Mg1 O1 Zr3 [Pm3̄m, No. 221] by WC => frequency of the lowest Γ-point optical mode (negative values denote imaginary frequencies) 74.14 cm⁻¹